First-principles data

We ran PBEsol on a (010) slab of Al₅As₂Sb₃ (space group Cm, No. 8) (4.2 Å thick film) and found that its theoretical band gap is 1.50 eV.
When Cd substituting for Al (site 1 of 2) in GaAl3As4 (space group I-42m) (1 in 12) is calculated with r²SCAN, the lattice constant a is 5.672 Å, the lattice constant c is 11.50 Å, the mean distance from the doped site to its 4 nearest neighbours is 2.614 Å and the change in volume per atom is 1.184 %.
We ran PBEsol on Hf₃Ru₄Ge (hafnium ruthenium germanide) (space group Pmmm, No. 47) and found that its density of states within about 0.4 eV of the Fermi level is 0.291 states/eV per atom.
When a neutral O interstitial in Hf3CrAl2C2 (space group P3m1) (32-atom cell, from the pure elements) is calculated with mBEEF (remark: doubtful: it includes the strain energy of another functional's geometry), the defect formation energy is -4.30 eV.
We ran PBEsol on silicon on the phosphorus site in AgIn₃P₂Se₂ (space group P-4m2, No. 115) (sublattice concentration 1/8) and found that its substitution energy is 1.34 eV.
When a (100) slab of Sr₂Zr₂Sb₂OF₂ (space group I4/mmm, No. 139) (6.5 Å thick film) is calculated with HSE06, the theoretical band gap is 0.00 eV.
We ran PET-OMat-S (machine-learned potential) on the Sc-Pt-Au compound ScPtAu (space group I4mm, No. 107) and found that its shear modulus (Hill average) is 36.61 GPa, its Young's modulus (Hill average) is 100.1 GPa, its elastic constant C11 is 146.9 GPa, its elastic constant C12 is 127.1 GPa, its elastic constant C13 is 98.77 GPa and its elastic constant C33 is 191.6 GPa.
We ran HISS on the (110) surface of LaTa2Fe3 (space group P4/mmm) (4.3 Å film) and found that its density of states within about 0.2 eV of the Fermi level is 0.337 states/eV per atom, its spin polarisation near the Fermi level is -16.69 % and its largest spin moment on one atom is 2.807 μB.
We ran PBEsol on a (101) slab of Rh-Au-In compound RhAuIn₄ (space group P4/mmm, No. 123) (14.8 Å thick film) and found that its work function is 4.15 eV.
When a (001) slab of KLiCu₂Br₄ (potassium lithium copper bromide) (space group I222, No. 23) (4.2 Å thick film) is calculated with HSE12s (remark: doubtful: it includes the strain energy of another functional's geometry), the surface energy is 0.07 J/m².
We ran r²SCAN on indium on the aluminum site (site 1 of 2) in Al₄Zr₂C₅ (aluminum zirconium carbide) (space group C2/m, No. 12) (sublattice concentration 1/12) and found that its density of states within about 0.4 eV of the Fermi level is 0.152 states/eV per atom.
When a two-dimensional (2D) nanosheet of HfZr₄Se₁₀ (hafnium zirconium selenide) (space group C2/m, No. 12) (1-layer slab) is calculated with r2SCAN+D3(BJ), the energy of formation is -1.48 eV per atom.
We ran HSE06 on a neutral Pt vacancy (site 3 of 4) in Pt9Pd2Zn (space group P4/mmm) (48-atom cell) and found that its density of states within about 0.4 eV of the Fermi level is 0.883 states/eV per atom.
We ran r²SCAN on MnFe3Ni6 (space group P21/m) and found that its lattice constant a is 7.863 Å, its lattice constant b is 3.582 Å, its lattice constant c is 7.973 Å, its density is 8.500 g/cm³, its mean distance to the nearest neighbour is 2.467 Å and its β of the conventional cell is 90.76 °.
When a (110) slab of Zr-Zn-In compound Zr₄ZnIn (space group C2/m, No. 12) (3.6 Å thick film) is calculated with HSE06, the work function is 3.31 eV.
When a neutral thallium vacancy defect in LiTl₂FeF₆ (lithium thallium iron fluoride) (space group Fm-3m, No. 225) (40 atoms/cell) is calculated with PBEsol+U (remark: doubtful: the moment doesn't fit the electron count, so bands are partly filled on this k-mesh), the theoretical widest gap near the Fermi level is 2.302 eV and the theoretical gap between filled and empty levels is 0.000 eV.